At the LAK level, tetragonal SnZn3S4 (P4/mmm) (remark: doubtful: it includes the strain energy of another functional's geometry) shows a formation energy of -0.54 eV per atom. At the MACE-MPA-0+D3(BJ) (machine-learned potential) level, orthorhombic CuBiSeCl2 (Cmcm) shows a formation energy of -0.68 eV per atom. According to PBEsol, orthorhombic RuCoNiSi6 (Imm2) has a formation energy of -0.48 eV per atom. At the PET-OMat-S (machine-learned potential) level, trigonal EuSnN2 (P3m1) shows a formation energy of -0.36 eV per atom. At the PBE+D3 level, monoclinic InGaAl2O6 (Cm) (remark: doubtful: it includes the strain energy of another functional's geometry) shows a formation energy of -2.31 eV per atom. According to PBE, rhombohedral Cd5S4Se (R3m) has a formation energy of -0.65 eV per atom. According to PBE, Ga2AlP2Sb (Cm) has a formation energy of -0.34 eV per atom. At the PBEsol level, hexagonal Co4GeSn (P-6m2) shows a formation energy of 0.03 eV per atom. At the SevenNet-l3i5 (machine-learned potential) level, hexagonal HfWN2 (P-6) shows a formation energy of -0.87 eV per atom. According to PBE, tetragonal Sr2RuNbO6 (P4/mmm) has a formation energy of -2.41 eV per atom. According to PBE, trigonal In3AsSb2 (P3m1) has a formation energy of -0.14 eV per atom. At the PBE level, orthorhombic SnGe3S4 (Cmmm) shows a formation energy of -0.24 eV per atom.